Calculated properties

1. Mg3ZnSO3 (Amm2): SevenNet-0 (machine-learned potential) (remark: doubtful: the cell and its end members may not have kept one structure) energy of mixing from Mg3ZnO4 and Mg3ZnS4 in the Cmmm structure 198.0 meV/atom
2. Mg3ZnS2O2 (Cmmm): DFT-PBEsol (remark: doubtful: the cell and its end members may not have kept one structure) energy of mixing from Mg3ZnO4 and Mg3ZnS4 in the Cmmm structure 320.7 meV/atom